DFT results

a learned potential, on a structure that the potential relaxed and DFT didn't gives Ag₃La₃Mo₂₀S₄₆ (space group P1, #1) a volume by a learned potential, on a structure that it relaxed and DFT didn't of 18.54 Å³ per atom, a formation energy by a learned potential, on a structure that it relaxed and DFT didn't of -1.014 eV per atom and an energy above rivals by a learned potential, on a structure that it relaxed and DFT didn't of 46 meV per atom.